Simulation summary

Crystal & Space group & Case & Functional & Electronic density of states at the Fermi energy, N(E$_{F}$) [states/(eV atom)] \\
\hline
AlRu & No. 221 & randomly distributed B interstitials, concentration of 11.8 per 100 host sites & GGA-PBEsol & 0.25 \\